Computed values

AlCo3Hf2 [P-3m1] | DFT-r2SCAN | E_form -0.49 eV/atom
LaNbO4 [P21/c] | r²SCANh | E_form -3.42 eV/atom